Computed values

formula	space group	case	functional	remark	result
antipolar Pbca-HfO<sub>2</sub> with 3.12% of the host cations replaced by barium and 1.56% of the oxygen sites left vacant to compensate	-	lattice-matched to the polar phase's (111) plane under -2% biaxial strain, own minimum-energy orientation, cation disorder from a single Hf<sub>31</sub>BaO<sub>63</sub> SQS	PBEsol	not checked against measurements	minimum pseudocubic lattice parameter 4.967 Å; second-longest pseudocubic lattice parameter 5.046 Å; longest pseudocubic axis 5.202 Å
N on O's site in amorphous In-Ga-Zn oxide (In:Ga:Zn = 1:1:4)	-	at an O site originally bonded to Zn at 1.99 Å, Zn at 2.03 Å, Zn at 2.04 Å, Zn at 2.09 Å	HSE06	a learned potential made the glass; not checked against measurements, and a related check on crystals missed; one site in one model	V_O filling energy per ½N<sub>2</sub> (charge 0 vacant, -1 occupied, ε<sub>F</sub> at the CBM, negative if energy is released) -0.25 eV; V_O filling energy per ½N<sub>2</sub> (charge +2 vacant, -1 occupied, ε<sub>F</sub> at the CBM, negative if energy is released) -0.53 eV
monoclinic ZrO<sub>2</sub>	P2<sub>1</sub>/c	substitutional Cu on the Zr site, spin-1 center in the +1 charge state, symmetry close to C1	HSE06	a lower, rearranged state exists	combined contribution of all copper atoms to the net spin magnetisation 0.01 electrons; combined contribution of all oxygen atoms to the net spin magnetisation 2.05 electrons; combined contribution of all zirconium atoms to the net spin magnetisation -0.06 electrons
Si dangling bond (three O back bonds) near the interface of SiO<sub>2</sub> with the polar faces of 4H-SiC	-	4.6 Å into the amorphous SiO2 from interface 1, the Si face, (0001), of 4H-SiC against SiO2, total charge 0, reaction: Si• + HF → Si-F + H	r2SCAN + transition-state theory with a kT/h prefactor	one path at one site in one model; the released atom ends up bonded, not free; an end point may not be fully relaxed; more than one step, with one saddle converged; not checked against measurements	decadic logarithm of the ZPVE-corrected rate constant of the reverse reaction in s⁻¹ at 125 °C -38.1; decadic logarithm of the ZPVE-corrected rate constant of the reverse reaction in s⁻¹ at 400 °C -17.0